Computed values

r2SCAN molecular dynamics gives the P recoil in GaP (F-43m, No. 216) (PKA bonded to 4 Ga, 144-atom supercell, T = 0 K, recoil about 3° off [110] and 33° from the direction to a bonded neighbor, impact parameter 0.2 Å with the P atom 3.9 Å ahead) (remark: not checked against measurements; from the kinematics of one head-on collision with a free atom) a minimum hydrogen ion kinetic energy to reach the recoil threshold for any stable defect of 123 eV, a minimum helium ion kinetic energy to reach the recoil threshold for any stable defect of 37.0 eV, a minimum boron ion kinetic energy to reach the recoil threshold for any stable defect of 19.6 eV, a minimum fluorine ion kinetic energy to reach the recoil threshold for any stable defect of 15.9 eV, a minimum argon ion kinetic energy to reach the recoil threshold for any stable defect of 15.2 eV and a minimum arsenic ion kinetic energy to reach the recoil threshold for any stable defect of 18.1 eV.